DFT results

[r²SCAN+rVV10] HNMe2 adsorbed on InP(100)-(2×2), ending in P dimers with one H each, undissociated, 0.72 molecules/nm²: d_min(N_ads-In_surf) = 2.58 Å, largest C-N bond length change, adsorbed minus free molecule = 0.015 Å